Calculated properties

Task: estimate the PET-OMat-S (machine-learned potential) result for the (100) surface of MgMnPd6 (I4mm) (5.8 Å film).
Answer: γ_surf 1.5 J/m2

Q: What does PET-OMat-S (machine-learned potential) give for the MoRu (100) surface (C2) (14.0 Å film)?
A: The γ_surf is 2.6 J/m2.

Q: What does HSE give for the (010) surface of BaPd2Ga (Pmmn) (13.9 Å film) (remark: doubtful: it includes the strain energy of another functional's geometry)?
A: The γ_surf is 0.9 J/m2.

Q: What does r²SCAN give for the TaNbInC (11-20) surface (P-6m2) (6.3 Å film)?
A: The γ_surf is 2.3 J/m2.

Q: What does r2SCAN+D3(BJ)+SOC give for the (11-20) surface of LaYPS (R3m) (10.1 Å film) (remark: doubtful: it includes the strain energy of another functional's geometry)?
A: The γ_surf is 1.5 J/m2.

Q: What does GGA-PBEsol give for the (100) surface of K2PdS2 (Pbam) (13.6 Å film)?
A: The γ_surf is 0.5 J/m2.

Q: What does LDA give for the BaAu2InSn (100) surface (I-4m2) (6.9 Å film) (remark: doubtful: it includes the strain energy of another functional's geometry)?
A: The γ_surf is 0.8 J/m2.

Q: What does vdW-DF3-opt2 give for the Ti5RhSb2 (101) surface (I4/mcm) (11.5 Å film) (remark: doubtful: it includes the strain energy of another functional's geometry)?
A: The γ_surf is 1.7 J/m2.

Task: estimate the LDA result for the ScGa2AlO6 (001) surface (C2/c) (7.7 Å film) (remark: doubtful: it includes the strain energy of another functional's geometry).
Answer: γ_surf 1.7 J/m2

Task: estimate the r²SCAN result for the (100) surface of NbCoAl (Pnma) (9.0 Å film).
Answer: γ_surf 2.5 J/m2

Q: What does WC give for the Pt7Pd2 (0001) surface (P-31m) (13.5 Å film) (remark: doubtful: it includes the strain energy of another functional's geometry)?
A: The γ_surf is 1.7 J/m2.

Q: What does PBEsol+D3(BJ) give for the CdGaAsS (11-20) surface (R3m) (16.2 Å film) (remark: doubtful: it includes the strain energy of another functional's geometry)?
A: The γ_surf is 0.8 J/m2.

Q: What does r²SCAN give for the (100) surface of SrMgPt2Sn (I-4m2) (8.7 Å film)?
A: The γ_surf is 1.0 J/m2.

Task: estimate the AM05 result for the TaAlN2 (11-20) surface (P3m1) (7.8 Å film) (remark: doubtful: it includes the strain energy of another functional's geometry).
Answer: γ_surf 1.4 J/m2

Task: estimate the PET-OMat-S (machine-learned potential) result for the body-centered cubic vanadium metal (001) surface (8.9 Å film).
Answer: γ_surf 2.4 J/m2
In experiments on V (bcc, Im-3m), the mean surface energy is 2.5 J/m².

Q: What does HSE give for the (100) surface of RbAgInCl6 (C2) (10.4 Å film) (remark: doubtful: it includes the strain energy of another functional's geometry)?
A: The γ_surf is 0.0 J/m2.

Q: What does PET-MAD-S 1.6 (machine-learned potential) give for the (100) surface of AgTlI2 (I4/mcm) (8.2 Å film)?
A: The γ_surf is 0.1 J/m2.

Task: estimate the PET-OMat-S (machine-learned potential) result for the Fe2Ir3 (10-11) surface (R-3m) (9.2 Å film).
Answer: γ_surf 2.5 J/m2

Task: estimate the LDA result for the (100) surface of CaRhSi (P4/nmm) (14.3 Å film) (remark: doubtful: it includes the strain energy of another functional's geometry).
Answer: γ_surf 1.4 J/m2

Task: estimate the PET-MAD-S 1.6 (machine-learned potential) result for the W3Mo3Al2 (10-10) surface (R32) (6.0 Å film).
Answer: γ_surf 3.2 J/m2

Q: What does r²SCAN give for the CsNaPo (100) surface (P4/nmm) (10.7 Å film)?
A: The γ_surf is 0.3 J/m2.

Task: estimate the GGA-PBEsol result for the (100) surface of AgBO2 (silver metaborate) (C2/c) (8.7 Å film).
Answer: γ_surf 0.7 J/m2

Q: What does r2SCAN+SOC give for the LaIr2In2 (100) surface (I4/mmm) (8.6 Å film) (remark: doubtful: it includes the strain energy of another functional's geometry)?
A: The γ_surf is 1.1 J/m2.

Task: estimate the GGA-PBEsol result for the (100) surface of Fe2CoPt (I-4m2) (3.6 Å film).
Answer: γ_surf 2.5 J/m2

Q: What does MACE-MPA-0 (machine-learned potential) give for the CaRh2GaGe (100) surface (I4mm) (10.4 Å film)?
A: The γ_surf is 1.3 J/m2.

Q: What does rev-vdW-DF2 give for the (110) surface of VIr2Zn (P4/mmm) (7.9 Å film) (remark: doubtful: it includes the strain energy of another functional's geometry)?
A: The γ_surf is 2.7 J/m2.

Q: What does LDA give for the (010) surface of PbTiO3 (lead(II) titanate) (C2/m) (7.6 Å film) (remark: doubtful: it includes the strain energy of another functional's geometry)?
A: The γ_surf is 0.7 J/m2.

Q: What does rev-vdW-DF2 give for the MgHfNi2Bi2 (110) surface (I-42d) (8.7 Å film) (remark: doubtful: it includes the strain energy of another functional's geometry)?
A: The γ_surf is 1.3 J/m2.

Task: estimate the HSE result for the hexagonal trinickel nitride (11-20) surface (11.4 Å film) (remark: doubtful: it includes the strain energy of another functional's geometry).
Answer: γ_surf 1.9 J/m2

Task: estimate the GGA-PBEsol result for the Pd2Au2Ag3 (001) surface (C2/m) (12.5 Å film).
Answer: γ_surf 1.3 J/m2

Q: What does HSE give for the rutile molybdenum(IV) oxide (110) surface (13.9 Å film) (remark: doubtful: it includes the strain energy of another functional's geometry)?
A: The γ_surf is 1.3 J/m2.

Task: estimate the HSE result for the cubic V4GaSe8 (001) surface (10.0 Å film) (remark: doubtful: it includes the strain energy of another functional's geometry).
Answer: γ_surf -0.1 J/m2